Computed values

| formula | space group | case | functional | result |
|---|---|---|---|---|
| EuGa4 intermetallic | I4/mmm, tetragonal | - | DFT (PBE) | largest spin moment on one atom 6.564 μB |
| LaGdCuO4 (lanthanum gadolinium copper oxide) | I4mm, tetragonal | -1.5% equibiaxial strain in (001) | DFT (PBE) | largest spin moment on one atom 6.765 μB; energy relative to the unstrained cell 7.269 meV/atom; mean in-plane stress, positive in tension -5.471 GPa |